Simulation summary

Cs2AuAs in Cmcm, +1.5% biaxial strain in the (001) plane by PBEsol -> strain energy E_s 1.724 meV/atom, average in-plane stress (tensile positive) 0.511 GPa
GaAlNP in R3m, -1% biaxial strain in the (0001) plane by r²SCAN -> strain energy E_s 2.414 meV/atom, average in-plane stress (tensile positive) -2.433 GPa
BaLaAgS3 in Cmcm, +3% uniaxial strain along [001], other dimensions held by r²SCAN -> strain energy E_s 5.903 meV/atom, σ_uniaxial (tensile > 0) 2.279 GPa
SrNiSi in P4/nmm, +1% biaxial strain in the (001) plane by CHGNet 0.3.0 (machine-learned potential) (remark: doubtful: it relaxed to a cell whose proportions differ from the given one's by over 8%) -> strain energy E_s 1.053 meV/atom, average in-plane stress (tensile positive) 0.614 GPa
Si4C3Ge in I-42m, +1.6% uniaxial strain along [001] by LDA -> strain energy E_s 2.040 meV/atom, σ_uniaxial (tensile > 0) 3.678 GPa
Sc2InAlN4 in R3m, +0.75% biaxial strain in the (0001) plane by PBEsol -> strain energy E_s 1.713 meV/atom, average in-plane stress (tensile positive) 3.603 GPa
Mg2Si in Fm-3m, +2% biaxial strain in the (111) plane by PBEsol -> strain energy E_s 6.602 meV/atom, average in-plane stress (tensile positive) 2.404 GPa
zincblende magnesium selenide in F-43m, +2.4% biaxial strain in the (111) plane, other dimensions held by MACE-MPA-0 (machine-learned potential) -> strain energy E_s 10.88 meV/atom, average in-plane stress (tensile positive) 2.544 GPa
MgZr3 in I4/mmm, +0.75% biaxial strain in the (001) plane by PET-MAD-S 1.6 (machine-learned potential) -> strain energy E_s 0.290 meV/atom, average in-plane stress (tensile positive) 0.250 GPa
TiGeO4 in I-4m2, -3% biaxial strain in the (001) plane by rigid-ion Morse (force field) -> strain energy E_s 21.48 meV/atom, average in-plane stress (tensile positive) -10.54 GPa
GaGeP in P3m1, +3% shear strain between [0001] and [11-20] by r²SCAN -> strain energy E_s 3.008 meV/atom, shearing stress 1.520 GPa
zinc(II) sulfide (ZnS) in P3m1, +2.4% biaxial strain in the (0001) plane by PBEsol -> strain energy E_s 10.53 meV/atom, average in-plane stress (tensile positive) 3.548 GPa
nickel(IV) oxide (NiO2) in P63mc, -1.5% biaxial strain in the (0001) plane by rVV10 (remark: doubtful: it relaxed to a cell whose proportions differ from the given one's by over 8%) -> strain energy E_s 5.790 meV/atom, average in-plane stress (tensile positive) -6.259 GPa
ZrRu2Si in Fm-3m, -3% uniaxial strain along [001] by vdW-DF-cx -> strain energy E_s 15.24 meV/atom, σ_uniaxial (tensile > 0) -11.24 GPa
Li2TlPO4 in I-42m, -1.5% uniaxial strain along [100], other dimensions held by LAK -> strain energy E_s 1.169 meV/atom, σ_uniaxial (tensile > 0) -1.579 GPa
Cu2InGaS4 in I-4, -1.5% uniaxial strain along [110] by PET-OMAD-S (machine-learned potential) -> strain energy E_s 1.081 meV/atom, σ_uniaxial (tensile > 0) -1.169 GPa